First-principles data

formula & symmetry & case & functional & remark & result \\
\hline
clean Mo(110) & - & C atom (in C8H13Pt; bonded to 3 H and Pt) of the adsorbed product of the step Pt(MeCp)Me3 → Pt(MeCp)Me2* + Me*, coverage 0.89 per nm² & PBEsol ΔSCF on r²SCAN+rVV10 geometries & its lab check passed, but had no case like this; the product may have lower forms; a charge-transfer final state, so the main line may lie higher & binding energy of the C 1s photoemission line (zero at the Fermi level, calibrated using one measured line) 283.57 eV \\
surface reaction Al(C$_2$H$_5$)$_2$(ads) + NiCl$_2$(ads) → Al(C$_2$H$_5$)$_2$Cl(ads) + NiCl(ads) on Al/Ni-terminated NiAl(110) & - & - & rev-vdW-DF2 & this method puts whole depositions too far uphill & energy change of the surface reaction, each species adsorbed on its own -0.03 eV \\
aqueous half-reaction [WO(OH)3(H2O)2] + H⁺ + e⁻ ⇌ [W(OH)4(H2O)2] & - & - & ωB97M-V/C-PCM//B3LYP-D4 with no outer waters & the same calculation in ωB97M-V/SMD missed its lab check & standard electrode potential vs SHE -0.83 V \\
polar o-ZrO$_2$ co-doped on the cation sublattice with Sc (12.5%) and Ta (12.5%) & - & stress-free, one quasi-random Zr24Sc4Ta4O64 cell & r²SCAN+rVV10 & not checked against measurements & theoretical energy gap (counting any defect levels) 4.05 eV \\
polar Pca2₁ phase of HfO$_2$ with 9.38 cat.% Mg and compensating vacancies on 4.69% of O sites & - & stress-free, one quasi-random Hf29Mg3O61 cell & HSE06 & not checked against measurements & mean electronic dielectric constant 4.24 \\
AlN, layered hexagonal, buckling suppressed by constraint, Sc dopant on 16.7% of cation sites & - & clamped to the wurtzite phase's (0001) plane at +1% biaxial strain, one quasi-random Al40Sc8N48 cell & r²SCAN+rVV10 & - & mean atomic charge of Al from Bader analysis 2.52 e; mean atomic charge of Sc from Bader analysis 1.86 e; mean atomic charge of N from Bader analysis -2.41 e \\
4H-SiC & P6$_3$mc & complex formed by an oxygen dopant on a carbon site and a nitrogen dopant on a carbon site, 4H polytype, charge +1, on the C site with 4 Si at 1.89 Å & r2SCAN & - & Bader charge of one Si atom 1.8 Å from the defect center 2.06 e; 2-atom average of the Si net atomic charge (Bader) at 2.2 Å from the defect center 2.80 e; 2-atom average of the C net atomic charge (Bader) at 2.5 Å from the defect center -2.74 e; 2-atom average of the Si net atomic charge (Bader) at 2.5 Å from the defect center 2.81 e; Bader charge of one Si atom 3.1 Å from the defect center 2.80 e; 2-atom average of the C net atomic charge (Bader) at 3.5 Å from the defect center -2.71 e \\
gas-phase reaction LaCl2Br → LaCl2 + Br & - & - & a collision-limit estimate on PBE0-D3(BJ) & not checked against measurements & log10 of an upper bound on the high-pressure rate constant in s⁻¹ at 200 °C -33.5; log10 of an upper bound on the high-pressure rate constant in s⁻¹ at 300 °C -24.8; log10 of an upper bound on the high-pressure rate constant in s⁻¹ at 400 °C -18.7 \\
gas-phase dissociation GaBr3(py)⁻ → GaBr2(py) + Br⁻ & - & py: pyridine & ωB97M-V//ωB97X-D3(BJ) & not checked against measurements & reaction energy for dissociation at 0 K 1.92 eV \\
atomic N adsorbed on α-cristobalite SiO2(101) with 4.9 Si-CH3 per nm² & - & coverage 0.61 per nm², reacted: CH3N (with CH3 from the surface, on Si) & rev-vdW-DF2//r²SCAN+rVV10 & not checked against measurements; other products may be lower & energy of reactive adsorption from the gas phase, negative for exothermic adsorption -3.92 eV \\
the aqueous cleavage of the Si-Sb bond of SiH2(OH)-SbH2 (a cluster model of antimony-doped silicon) by HF & - & 3 further explicit waters, etchant at 1 mol/L, associative path & DLPNO-CCSD(T)/CBS//B3LYP-D4 plus ωB97M-V/SMD solvation & this method missed its lab check & activation free energy at 25 °C (largest rise from the reactants or any earlier minimum) 70.6 kJ/mol; per-bond log10 TST rate (rate in s⁻¹) for 1 M etchant at T = 25 °C 0.4 \\
Hf$_{0.5}$Zr$_{0.5}$O$_2$ in the tetragonal P42/nmc structure with Mg replacing 3.12% of the cations, charge-balanced by vacancies on 1.56% of the O sites & - & clamped to the polar phase's (111) plane at +2% biaxial strain, in its own lowest orientation, one quasi-random Zr16Hf15MgO63 cell & r2SCAN & the same calculation in r2SCAN+rVV10 missed its lab check; the tetragonal cell is distorted, and is tetragonal only on average & relative energy with respect to the ferroelectric Pca2_1 film 14.1 meV per formula unit \\
oxygen vacancy (V_O) in amorphous indium zinc oxide with In:Zn = 1:5 & - & 150-atom sample no. 1 & HSE06 + transition-state theory with r²SCAN prefactors & a learned potential made the glass; not checked against measurements; corrected for the glass's own relaxation & diffusion activation energy of the defect (charge state +2, 100–400 °C) 1.16 eV; base-10 logarithm of the diffusivity prefactor D$_0$ in cm²/s in the +2 charge state, 100–400 °C -0.6 \\
a free-standing (100) film of 6 cation layers cut from monoclinic (P21/c) Hf0.5Zr0.5O2 & - & Hf and Zr in alternate planes, with 1 HCl taken up on each face per 27 Å² cell & HSE06 on r²SCAN+rVV10 geometries & not checked against measurements; sensitive to the arrangement of H; the k-mesh can miss a band edge & E$_{EA}$ from the bulk CB edge on the high-vacuum-level side of the film 4.16 eV; electron affinity χ of the lower-E$_{vac}$ face, referenced to the bulk conduction band minimum 4.10 eV \\
pseudomorphic Mo on bare MgO(100) & - & - & PBEsol & the same calculation in r2SCAN+rVV10 missed its lab check on wetting & energy per atom to add ML 1, referenced to strain-free bulk metal (negative if wetting) 3.09 eV; differential formation energy per atom of monolayer 2 (reference: unstrained bulk metal) -0.26 eV; differential formation energy per atom of monolayer 3 (reference: unstrained bulk metal) 0.34 eV; Δγ for the first monolayer, bulk-metal reference 5.62 J/m2; binding energy per atom of the first monolayer relative to free atoms (positive = bound) 4.03 eV \\
interstitial H near the interface of SiO2 on Si0.75Ge0.25(001) strained to Si & - & 8.3 Å into the Si0.75Ge0.25 from interface 1, bonded to 1 Ge + 1 Si at charge +1, bonded to 1 Si at charge -1 & TASK & one site in one model; the same calculation in HSE06 missed its lab check & (+1/-1) charge transition level above the VBM of Si$_{0.75}$Ge$_{0.25}$ 0.32 eV \\
CH$_3$F(a) → CH$_3$(a) + F(a) on RhAl(110)-Al/Rh & - & - & harmonic transition-state theory on r²SCAN+rVV10//rev-vdW-DF2 & the same calculation in rev-vdW-DF2 missed its lab check on barriers & log10 k$_{fwd}$ (s⁻¹) at 200 °C 5.9; log10 k$_{fwd}$ (s⁻¹) at 300 °C 7.2; log10 k$_{fwd}$ (s⁻¹) at 400 °C 8.2; log10 of the reverse reaction rate per site in s⁻¹ at unit coverages and 300 °C -4.5; log10 of the fraction of gas-phase collisions with the surface that lead to reaction at 300 °C -4.9 \\
Ni/Si-terminated NiSi(010) with one Ni atom 5.0 Å below the surface replaced by F & - & axes b < a < c, F relaxes off the site & r²SCAN+rVV10 on rescaled rev-vdW-DF2 geometries & the same calculation in rev-vdW-DF2 missed its lab check on pure metals & substitutional defect formation energy E$_f$ (F source: gaseous HF − ½ H$_2$, Ni sink: ferromagnetic solid Ni) 3.41 eV \\
gas-phase ion-pair formation e⁻ + GaMe2Ph → GaMePh⁺ + CH3⁻ + e⁻ & - & - & ωB97M-V//ωB97X-D3(BJ) & not checked against measurements & thermodynamic threshold energy at 0 K 9.04 eV \\
InP & - & carbon dopant on a phosphorus site & HSE06 & - & minimum C–In interatomic distance in charge state -1 2.23 Å; Δr(C) from the lattice site, q = -1 0.00 Å \\
gaseous ZrCpMe2 & - & name: (cyclopentadienyl)dimethylzirconium & ωB97M-V without VV10//ωB97X-D3(BJ) & - & μ 1.38 D \\
a-In–Ga–Zn–O with cation ratio In:Ga:Zn = 4:1:1 & - & O atom (bonded to 3 In and 1 Zn at 1.89 to 2.21 Å), defect-free, quenched sample 3 & HSE06 on r²SCAN geometries & such values missed their lab check; a learned potential made the glass; the sign means little, as η is near 1 & ¹⁷O quadrupolar coupling constant C_Q -2.32 MHz \\
amorphous Ga$_2$O$_3$ & - & O atom (neighbours Ga at 1.89 Å (which has 3 O), Ga at 1.91 Å (5 O), Ga at 2.22 Å (5 O), Ga at 2.32 Å (5 O); 3.08 Å from the defect) at an O vacancy holding one H (charge 0; as H on metal; the missing O was bonded to 3 Ga; nearest metals Ga at 1.7 Å, Ga at 1.8 Å, Ga at 2.1 Å, Ga at 3.4 Å and Ga at 3.4 Å) & HSE06 on r²SCAN geometries & a learned potential made the glass; this form is never the stable one in HSE06 & s-like net spin within the atom's PAW radius 0.005 electrons; α minus β p-electron population in the atom's PAW sphere 0.069 electrons \\
Ti(CH$_3$CH(CH$_2$)CH$_3$)F$_3$(ads) on Al$_3$Ti(110) (Al termination) & - & - & rev-vdW-DF2 & - & maximum C-C bond length within the adsorbate 1.55 Å; longest Ti-F bond length in the adsorbate 2.02 Å \\